DFT results

Q: What does r2SCAN+rVV10 give for InSiTe3 [C2/m] (remark: without LO-TO splitting)?
A: The highest zone-center phonon is 484 cm-1.

Task: estimate the r²SCAN result for SnGe3Si2N8 [No. 166] (remark: without LO-TO splitting).
Answer: highest zone-center phonon 864 cm-1

Task: estimate the DFT-LDA result for inverse perovskite Sr3SnO (remark: without LO-TO splitting).
Answer: highest zone-center phonon 266 cm-1

Q: What does PET-OMat-S (machine-learned potential) give for Ca2In3GaTe8 [No. 6] ((010)-plane biaxial strain: +2.4%) (remark: without LO-TO splitting)?
A: The highest zone-center phonon is 198 cm-1.